GeHP (P2_13, #198) / DFT (r2SCAN) / volume 16.9 Å³/atom